First-principles data

Formula & Symmetry & Case & Method & Mean density of states in a window of roughly ±0.2 eV centred on EF [states/eV per atom] \\
\hline
Ti7Rh & Immm & (010) surface plane, d_slab = 11.2 Å & r2SCAN & 1.395 \\
BaAuAl2Ge & I4mm & (100) surface plane, d_slab = 13.3 Å & r2SCAN+SOC & 0.416 \\